First-principles data

tetragonal BaO2 (I4/mmm), (100) surface, 9.4 Å film / TASK / VBM depth below vacuum 2.9 eV
orthorhombic MgCd2Y3Cu3 (Amm2) / PET-MAD-S 1.6 (machine-learned potential) / heat of formation -0.3 eV per atom
KMnSbI6 (P312), (11-20) surface, 11.3 Å film / DFT-HSE06 / VBM depth below vacuum 6.7 eV
tetragonal Nb4CuSi (P4/mcc), substitutional silver impurity at the copper site (Ag_Cu), on 1 of 8 sublattice sites / SG4 / DOS within ~0.4 eV of E_F 0.871 states/eV per atom
monoclinic Al6P2As3Sb (Pm) / v2-sregTM / calculated maximum gap around the Fermi energy 0.843 eV / calculated energy of the lowest unoccupied state relative to the highest occupied state 0.843 eV
PtPd3Bi8 (R-3), (0001) surface, 11.7 Å film / DFT-r2SCAN / calculated band-gap energy 0.0 eV
BaPtAl2 (Cmcm), (001) surface, 11.0 Å film / rev-vdW-DF2 / E_vac − E_F 3.5 eV
tetragonal Ca2Cu4Si3P (P4mm), substitutional selenium impurity at the phosphorus site (Se_P), on 1 of 4 sublattice sites / DFT-r2SCAN / lattice constant a 4.018 Å / unit-cell parameter c 9.960 Å / mean dopant–neighbour distance over the 5 closest atoms 2.646 Å / change in average atomic volume 1.553 %